According to ωB97X-D3(BJ), the reactant complex of the gas-phase protolysis TaH3Cp2 + CH3CH2OH → TaH2(CH3CH2O)Cp2 + H2 (singlet) has an internuclear distance R(H–H) of the bond created by the reaction of 1.78 Å and a H–H Mayer bond order (bond formed in the reaction) of 0.08. At the DFT (PBEsol) level, randomly distributed substitutional Sn on Si sites in TiSi2 (titanium disilicide) in Fddd (6.2 per 100 lattice sites, or 9% of the Si sites) shows a ρ of 4.63 g cm⁻³ and a relative volume difference from the pristine crystal with the same number of sites (uncertain by 0.5 percentage points or more) of 4.7 %. At the RPBE//r²SCAN+rVV10 level, the reaction H* + H* → H2(g) (recombinative desorption) at two bonded surface atoms (Ga-H and N-H) on otherwise clean (10-10) surface of GaN subjected to +1.5% strain in the surface plane (1.35 nm² cell) (remark: not checked against measurements) shows a ΔE_rxn (separated products) of 1.55 eV, a reaction energy to the adsorbed products, before desorption of 1.59 eV and a ΔE_des of the gaseous product of -0.04 eV. According to HSE06 on r²SCAN geometries, an O atom (bonded to 1 Ga and 2 Zn; 3.35 Å from the defect) at interstitial H (charge +1; as a hydroxyl; nearest metals Ga at 2.3 Å, Ga at 2.5 Å, Zn at 2.6 Å, Ga at 2.6 Å and Zn at 3.1 Å) in amorphous Ga-Zn-O with Ga:Zn = 5:1 (remark: such values missed their lab check; a learned potential made the glass) has a ¹⁷O NMR quadrupolar coupling parameter C_Q of 3.42 MHz.